Calculated properties

1. Sc4As3S [Cmmm], -2% biaxial strain parallel to (001): PET-MAD-S 1.6 (machine-learned potential) (remark: without LO-TO splitting) highest-frequency Γ mode without LO–TO splitting 281 cm-1